| compound | system | method | remark | minimum bond distance r_min(Al–O) [angstrom] | largest bonded Al–O distance [angstrom] | d(Al–C_ads) [angstrom] |
|---|---|---|---|---|---|---|
| bare amorphous Al2O3 | surface Al atom (bonded to 3 O, and to C of the adsorbate; level with the adsorbate-free surface's top heavy atom) beside intact adsorbed InMe3, coverage 0.90 per nm² | r2SCAN+rVV10 | one small patch, and a learned potential made the glass; partly dissociated, with a bond stretched by over 18%; at best metastable, as a reacted form is lower | 1.70 | 1.81 | 2.02 |